Calculated properties

Ti5Mn4Fe [P4/mmm], (101) surface, 5.8 Å film by PBEsol (remark: doubtful) => vacuum work function 3.67 eV
TaPd [P4/mmm, tetragonal], (110) surface, 3.9 Å thin film by r²SCAN+SOC => vacuum work function 4.14 eV
ZrMoO4 [Cmmm, orthorhombic], (100) surface, 10.0 Å thin film by HSE06 => vacuum work function 5.06 eV
Sc2W2C3 [C2/m], (001) surface, 10.3 Å film by HSE12 => vacuum work function 4.44 eV
LaIrAl, slab model of the (010) surface, ca. 8 Å thick, in the ordered crystal's own setting, outermost Al sites occupied by In by HSE06 => vacuum work function 3.39 eV
Ba2Pd6GaAs [R-3m, rhombohedral], (10-10) surface, 7.6 Å thin film by r2SCAN => vacuum work function 3.24 eV
Mn3Sb, (111) film, about 9 Å thick by rMS-RPBEl => vacuum work function 3.90 eV
LaYNiCu [F-43m], (110) surface, 9.8 Å film by MS1 => vacuum work function 2.73 eV
Sn3Se4 [R-3m, rhombohedral], atomically thin sheet, layer number N = 1 by LDA => vacuum work function 5.21 eV
Sc2Ta3C4 [C2/m, monoclinic], (001) surface, 13.7 Å thin film by optB88-vdW => vacuum work function 2.77 eV
Mo2GeSi3 [P4mm], (110) surface, 4.6 Å film by mBEEF => vacuum work function 4.37 eV
TiMoSe4 [Cm, monoclinic], atomically thin sheet, 2-layer-thick film by rVV10 => vacuum work function 5.74 eV
CoCu3Al4 [P4/mmm, tetragonal], (110) surface, 6.2 Å thin film by WC (remark: doubtful) => vacuum work function 4.55 eV
Ca4PdAu2Ag [R-3m], (11-20) surface, 10.1 Å film by r2SCAN => vacuum work function 2.79 eV
Hf2NbAg [P4/mmm, tetragonal], (110) surface, 4.8 Å thin film by r2SCAN => vacuum work function 4.10 eV
Ti2TaAl3 [Cmmm, orthorhombic], (010) surface, 17.8 Å thin film by r²SCAN+SOC => vacuum work function 4.00 eV